First-principles data

nickel(II) sulfide (NiS) [R-3m, No. 166] was studied in r2SCAN+rVV10, where its density equals 4.803 g/cm³, its mean distance to the nearest neighbour equals 2.177 Å, its lattice constant a equals 3.551 Å, its lattice constant c equals 17.24 Å and its mean distance from the S site to its 4 nearest neighbours equals 2.188 Å. In experiments on NiS (millerite, R3m), the density is 5.5 g/cm³ (specific gravity).
Cu₂LaCaAs₂ [P-3m1, No. 164] was studied in DFT (r2SCAN), where its density equals 6.096 g/cm³, its mean distance to the nearest neighbour equals 2.645 Å, its lattice constant a equals 4.152 Å, its lattice constant c equals 8.318 Å and its mean distance from the Cu site to its 3 nearest neighbours equals 2.400 Å.
WNbGeC₃ [P3m1, No. 156] was studied in DFT (r2SCAN), where its density equals 8.204 g/cm³, its mean distance to the nearest neighbour equals 2.024 Å, its lattice constant a equals 3.241 Å, its lattice constant c equals 8.578 Å and its mean distance from the Ge site to its 4 nearest neighbours equals 1.994 Å.
Within DFT (r2SCAN), silver aluminium sulfide (AgAlS₂) [P-4m2, No. 115] is found to have a density of 3.898 g/cm³, a mean distance to the nearest neighbour of 2.344 Å, a lattice constant a of 3.730 Å, a lattice constant c of 6.092 Å and a mean distance from the Al site to its 4 nearest neighbours of 2.273 Å. Experiment gives AgAlS2 (chalcopyrite, I-42d) a density of 3.94 g/cm³.
Ir₂Li [Fd-3m, No. 227] was studied in DFT-PBEsol, where its density equals 13.76 g/cm³, its mean distance to the nearest neighbour equals 2.703 Å, its lattice constant a equals 7.230 Å and its mean distance from the Li site to its 16 nearest neighbours equals 3.031 Å.
AuBiOSe [Cmme, No. 67] was studied in DFT (r2SCAN), where its density equals 10.59 g/cm³, its mean distance to the nearest neighbour equals 2.435 Å, its lattice constant a equals 5.657 Å, its lattice constant b equals 5.702 Å, its lattice constant c equals 9.740 Å and its mean distance from the Bi site to its 4 nearest neighbours equals 2.354 Å.
Within DFT (r2SCAN), Ga₂ZnBaSi [I-4m2, No. 119] is found to have a density of 5.720 g/cm³, a mean distance to the nearest neighbour of 2.783 Å, a lattice constant a of 4.503 Å, a lattice constant c of 10.60 Å and a mean distance from the Si site to its 4 nearest neighbours of 2.618 Å.
Within DFT (r2SCAN), TaHfN [Cmmm, No. 65] is found to have a density of 14.39 g/cm³, a mean distance to the nearest neighbour of 2.151 Å, a lattice constant a of 7.191 Å, a lattice constant b of 7.586 Å, a lattice constant c of 3.160 Å and a mean distance from the Ta site to its 3 nearest neighbours of 2.149 Å.
ZnRh₃ [P4/mmm, No. 123] was studied in DFT (r2SCAN), where its density equals 11.41 g/cm³, its mean distance to the nearest neighbour equals 2.655 Å, its lattice constant a equals 2.727 Å, its lattice constant c equals 7.320 Å and its mean distance from the Rh site to its 12 nearest neighbours equals 2.683 Å.
ZrSc₂Ba₃SO₈ [C2/m, No. 12] was studied in DFT (r2SCAN), where its density equals 5.314 g/cm³, its mean distance to the nearest neighbour equals 2.245 Å, its lattice constant a equals 10.35 Å, its lattice constant b equals 5.950 Å, its lattice constant c equals 7.657 Å and its β of the conventional cell equals 93.56 °.
SbScSe2Te [Cm] was studied in r2SCAN+D3(BJ), where its density equals 5.386 g/cm³, its mean distance to the nearest neighbour equals 2.720 Å, its lattice constant a equals 19.67 Å, its lattice constant b equals 3.962 Å, its lattice constant c equals 7.191 Å and its β of the conventional cell equals 95.53 °.
Within DFT (r2SCAN), In₄GeP₂S [I-42m, No. 121] is found to have a density of 4.857 g/cm³, a mean distance to the nearest neighbour of 2.580 Å, a lattice constant a of 5.953 Å, a lattice constant c of 12.08 Å and a mean distance from the P site to its 4 nearest neighbours of 2.569 Å.
ordered Mg₀.₅Zn₀.₅Lu [P4/mmm, No. 123] was studied in DFT-PBEsol, where its density equals 8.083 g/cm³, its mean distance to the nearest neighbour equals 3.027 Å, its lattice constant a equals 3.467 Å, its lattice constant c equals 7.513 Å and its mean distance from the Lu site to its 13 nearest neighbours equals 3.226 Å.
Within DFT-PBEsol, Ni₂PrSiGe [Cmcm, No. 63] (remark: not the ground state) is found to have a density of 7.652 g/cm³, a mean distance to the nearest neighbour of 2.458 Å, a lattice constant a of 5.741 Å, a lattice constant b of 9.486 Å, a lattice constant c of 5.722 Å and a mean distance from the Ni site to its 4 nearest neighbours of 2.323 Å.
Within DFT-PBEsol, VCr3Ru4 [Im-3m] is found to have a density of 9.855 g/cm³, a mean distance to the nearest neighbour of 2.557 Å, a lattice constant a of 5.906 Å, a mean distance from V to its 8 nearest neighbours of 2.557 Å and a mean distance from Cr to its 8 nearest neighbours of 2.557 Å.
hafnium monoboride (HfB) [Cmcm, No. 63] was studied in DFT (r2SCAN), where its density equals 12.18 g/cm³, its mean distance to the nearest neighbour equals 2.209 Å, its lattice constant a equals 3.507 Å, its lattice constant b equals 9.136 Å, its lattice constant c equals 3.222 Å and its mean distance from the Hf site to its 7 nearest neighbours equals 2.548 Å. Experiment gives HfB (phase not stated) a density of 12.8 g/cm³.
Within DFT (r2SCAN), AgBSe₂ [I-42d, No. 122] is found to have a density of 6.009 g/cm³, a mean distance to the nearest neighbour of 2.230 Å, a lattice constant a of 5.788 Å, a lattice constant c of 9.128 Å and a mean distance from the B site to its 4 nearest neighbours of 2.088 Å.
Within hybrid DFT (HSE06), GaLuSe₂ [R-3m, No. 166] is found to have a density of 6.446 g/cm³, a mean distance to the nearest neighbour of 2.900 Å, a lattice constant a of 4.053 Å, a lattice constant c of 21.87 Å and a mean distance from the Lu site to its 6 nearest neighbours of 2.829 Å.
Within r2SCAN+D3(BJ), GaTeCl [P2₁/m, No. 11] is found to have a density of 4.298 g/cm³, a mean distance to the nearest neighbour of 2.320 Å, a lattice constant a of 5.682 Å, a lattice constant b of 4.095 Å, a lattice constant c of 7.730 Å and a β of the conventional cell of 90.44 °. Experiment gives GaTeCl (phase not stated) a density of 4.17 g/cm³.
Within DFT (r2SCAN), Al₃Cr [I4/mmm, No. 139] (remark: not the ground state) is found to have a density of 3.797 g/cm³, a mean distance to the nearest neighbour of 2.687 Å, a lattice constant a of 3.800 Å, a lattice constant c of 8.054 Å and a mean distance from the Cr site to its 12 nearest neighbours of 2.741 Å.
KAlO2 [P63/mmc] was studied in DFT (r2SCAN), where its density equals 3.660 g/cm³, its mean distance to the nearest neighbour equals 2.124 Å, its lattice constant a equals 2.933 Å, its lattice constant c equals 11.95 Å and its mean distance from the Al site to its 6 nearest neighbours equals 1.958 Å.
Within DFT (r2SCAN), IrAl5 [Pmmm] is found to have a density of 6.077 g/cm³, a mean distance to the nearest neighbour of 2.661 Å, a lattice constant a of 2.869 Å, a lattice constant b of 3.795 Å, a lattice constant c of 8.209 Å and a mean distance from the Ir site to its 12 nearest neighbours of 2.728 Å.
Within DFT (r2SCAN), ZnAg₂O₂ [Ibam, No. 72] is found to have a density of 5.925 g/cm³, a mean distance to the nearest neighbour of 2.015 Å, a lattice constant a of 5.771 Å, a lattice constant b of 10.73 Å, a lattice constant c of 5.666 Å and a mean distance from the Ag site to its 10 nearest neighbours of 2.914 Å.
Within DFT (r2SCAN), Ga₇N₅As₂ [R3m, No. 160] is found to have a density of 5.704 g/cm³, a mean distance to the nearest neighbour of 2.067 Å, a lattice constant a of 3.230 Å, a lattice constant c of 68.43 Å and a mean distance from the N site to its 4 nearest neighbours of 1.965 Å.
InYSc₆O₁₂ [R-3, No. 148] was studied in hybrid DFT (HSE06), where its density equals 4.440 g/cm³, its mean distance to the nearest neighbour equals 2.073 Å, its lattice constant a equals 9.052 Å, its lattice constant c equals 10.52 Å and its mean distance from the In site to its 6 nearest neighbours equals 2.128 Å.
Au₂MgGeS₄ [I-4, No. 82] was studied in DFT (r2SCAN), where its density equals 5.860 g/cm³, its mean distance to the nearest neighbour equals 2.336 Å, its lattice constant a equals 5.636 Å, its lattice constant c equals 11.05 Å and its mean distance from Au to its 4 nearest neighbours equals 2.511 Å.
Zn2Y [P6/mmm] was studied in DFT-PBEsol, where its density equals 6.293 g/cm³, its mean distance to the nearest neighbour equals 2.716 Å, its lattice constant a equals 4.397 Å, its lattice constant c equals 3.462 Å and its mean distance from the Zn site to its 11 nearest neighbours equals 2.998 Å.
Within DFT (r2SCAN), RuWSi₂ [P-6m2, No. 187] is found to have a density of 9.853 g/cm³, a mean distance to the nearest neighbour of 2.435 Å, a lattice constant a of 3.200 Å, a lattice constant c of 6.483 Å and a mean distance from the Ru site to its 6 nearest neighbours of 2.412 Å.
AgAuLiLa [R3m, No. 160] was studied in DFT (r2SCAN), where its density equals 8.300 g/cm³, its mean distance to the nearest neighbour equals 2.774 Å, its lattice constant a equals 4.550 Å, its lattice constant c equals 15.09 Å and its mean distance from the Li site to its 10 nearest neighbours equals 2.945 Å.
Within DFT (r2SCAN), AlCu [Pm-3m, No. 221] (+2.4% biaxial strain in the (001) plane) is found to have a density of 5.817 g/cm³, a mean distance to the nearest neighbour of 2.563 Å, a shortest distance from Cu to its first shell of neighbours of 2.563 Å, a longest distance from Cu to its first shell of neighbours of 2.563 Å and a strain normal to the (001) plane of -4.666 %. In experiments on unstrained AlCu (η, C2/m), the density is 5.31 g/cm³.
NaIBr₂ [R-3m, No. 166] was studied in DFT (r2SCAN), where its density equals 3.455 g/cm³, its mean distance to the nearest neighbour equals 2.791 Å, its lattice constant a equals 4.553 Å, its lattice constant c equals 24.87 Å and its mean distance from the Na site to its 6 nearest neighbours equals 2.988 Å.
ordered GeS₀.₅Se₁.₅ [P-1, No. 2] was studied in r2SCAN+rVV10, where its density equals 5.054 g/cm³, its mean distance to the nearest neighbour equals 2.483 Å, its lattice constant a equals 6.576 Å, its lattice constant b equals 7.093 Å, its lattice constant c equals 7.093 Å and its mean distance from the Ge site to its 6 nearest neighbours equals 2.517 Å.